Computed values

Within r2SCAN+rVV10, ordered Hg0.3125Cd0.6875P2 in P1 is found to have a density ρ of 4.84 g cm⁻³, an E_hull (compound itself excluded from the hull) of 27 meV per atom and a cohesive energy (E_coh) of 2.86 eV/atom.
Within r2SCAN+rVV10, Na4Ag2Se in I-42d is found to have a density ρ of 3.74 g cm⁻³, an E_hull (compound itself excluded from the hull) of 240 meV per atom and a cohesive energy (E_coh) of 2.25 eV/atom.
Ba2H4Pt in Pnma was studied in r2SCAN+rVV10, where its density ρ equals 6.32 g cm⁻³ and its cohesive energy (E_coh) equals 3.49 eV/atom.
Within r²SCAN, half-Heusler IrSbZr is found to have a density ρ of 10.61 g cm⁻³ and a cohesive energy (E_coh) of 6.23 eV/atom.
Within r²SCAN, C4In3Nb6 in P-6m2 is found to have a density ρ of 8.04 g cm⁻³, a cohesive energy (E_coh) of 6.41 eV/atom and a D(E_F) of 0.359 per eV per atom.
CuInMo2O8 in C2/c was studied in r²SCAN, where its density ρ equals 6.04 g cm⁻³, its E_hull (compound itself excluded from the hull) equals -6 meV per atom and its cohesive energy (E_coh) equals 5.20 eV/atom.
Within r²SCAN, IrMoPt2 in C2/m is found to have a density ρ of 18.84 g cm⁻³, a cohesive energy (E_coh) of 6.30 eV/atom and a D(E_F) of 0.619 per eV per atom.
CaHg10S8TcTe4 in P1 was studied in r2SCAN+rVV10, where its density ρ equals 7.27 g cm⁻³, its E_hull (compound itself excluded from the hull) equals 185 meV per atom and its cohesive energy (E_coh) equals 2.39 eV/atom.